Calculated properties

[HSE06] Zr5Pb3Te (#193), neutral Zr vacancy (VZr) (7-fold site), relative to the pure elements, supercell of 36 atoms (remark: doubtful: it includes the strain energy of another functional's geometry): formation energy E_f = 1.51 eV
[WC] SrMgPdSi2 (#119), neutral Pd vacancy (VPd), relative to the pure elements, supercell of 25 atoms (remark: doubtful: it includes the strain energy of another functional's geometry): formation energy E_f = 2.35 eV
[r²SCAN+rVV10] Mo4STe7 (P1), neutral Te vacancy (site 7 of 7), 24-atom cell, from the pure elements: formation energy E_f = 2.82 eV
[BEEF-vdW] GeSi12C3 (#1), neutral Si vacancy (VSi) (site 9 of 12), relative to the pure elements, supercell of 32 atoms (remark: doubtful: it includes the strain energy of another functional's geometry): formation energy E_f = 0.61 eV
[HSE06] Ga2Al3PAs4 (#160), neutral As-on-P antisite (AsP), relative to the pure elements, supercell of 70 atoms: formation energy E_f = 0.06 eV
[HSE06] Ta2Nb5Pd (I4/mmm), neutral Nb-on-Pd antisite, 32-atom cell, from the pure elements (remark: doubtful: it includes the strain energy of another functional's geometry): formation energy E_f = 0.45 eV
[LDA] Sr2PdNi3Sn4 (#115), neutral Sr vacancy (VSr), relative to the pure elements, supercell of 30 atoms (remark: doubtful: it includes the strain energy of another functional's geometry): formation energy E_f = 3.77 eV
[HSE06] CaY2Ag6 (#191), neutral Y-on-Ag antisite (YAg), relative to the pure elements, supercell of 27 atoms (remark: doubtful: it includes the strain energy of another functional's geometry): formation energy E_f = 1.09 eV
[PBEsol] SrAs (P-6m2), neutral He interstitial, 32-atom cell, As-rich: formation energy E_f = 0.40 eV
[SevenNet-l3i5 (machine-learned potential)] Ga6AlN7 (#8), neutral N vacancy (VN) (site 5 of 7), relative to the pure elements, supercell of 28 atoms: formation energy E_f = 4.38 eV
[HSE06] In2GaP2As (#164), neutral In vacancy (VIn), relative to the pure elements, supercell of 24 atoms (remark: doubtful: it includes the strain energy of another functional's geometry): formation energy E_f = 1.63 eV
[vdW-DF-C09] Ga4PAs2Sb (#115), neutral Ga vacancy (VGa) (next to 2 As and 2 Sb), relative to the pure elements, supercell of 32 atoms (remark: doubtful: it includes the strain energy of another functional's geometry): formation energy E_f = 1.65 eV
[SCAN] NbMn2 (P63/mmc), neutral Nb vacancy, 36-atom cell, Nb-rich (remark: doubtful: it includes the strain energy of another functional's geometry): formation energy E_f = 2.91 eV
[r²SCAN+SOC] Sc4RuRh2Sn (#166), neutral Sc-on-Ru antisite (ScRu), relative to the pure elements, supercell of 32 atoms (remark: doubtful: it includes the strain energy of another functional's geometry): formation energy E_f = 2.32 eV
[r²SCAN+D3(BJ)-ATM] CaSiF6 (#148), neutral O in an interstitial position (O_i), relative to the pure elements, supercell of 32 atoms: formation energy E_f = 2.64 eV
[HSE06+D3(BJ)] NbSnS2Se2 (#164), neutral S-on-Se antisite (SSe), relative to the pure elements, supercell of 24 atoms (remark: doubtful: it includes the strain energy of another functional's geometry): formation energy E_f = -0.32 eV
[r2SCAN] Ti2Ni2Cu2InAl (#115), neutral Ti vacancy (VTi) (8-fold site), relative to the pure elements, supercell of 32 atoms: formation energy E_f = 1.92 eV
[r²SCAN+SOC] Pt9Zn2Sn (#123), neutral Zn vacancy (VZn), relative to the pure elements, supercell of 24 atoms (remark: doubtful: it includes the strain energy of another functional's geometry): formation energy E_f = 2.27 eV
[PET-OMat-S (machine-learned potential)] YSc6GaN8 (#25), neutral interstitial N (N_i), relative to the pure elements, supercell of 32 atoms: formation energy E_f = 1.67 eV
[MACE-MPA-0 (machine-learned potential)] Li3TaO4 (#13), neutral Li vacancy (VLi) (site 6 of 6), relative to the pure elements, supercell of 48 atoms: formation energy E_f = 3.18 eV
[r²SCAN-L] Mg14AgIn (#123), neutral N in an interstitial position (N_i), relative to the pure elements, supercell of 32 atoms (remark: doubtful: it includes the strain energy of another functional's geometry): formation energy E_f = -1.55 eV
[N12] UPb2TeO8 (#14), neutral Pb vacancy (VPb), relative to the pure elements, supercell of 24 atoms (remark: doubtful: it includes the strain energy of another functional's geometry): formation energy E_f = 5.09 eV
[SevenNet-0 (machine-learned potential)] In4Ga2P5As (#6), neutral In vacancy (VIn) (site 1 of 4), relative to the pure elements, supercell of 24 atoms: formation energy E_f = 2.26 eV
[vdW-DF-cx] SrAuZn2Sn (#107), neutral Sr vacancy (VSr), relative to the pure elements, supercell of 25 atoms (remark: doubtful: it includes the strain energy of another functional's geometry): formation energy E_f = 3.56 eV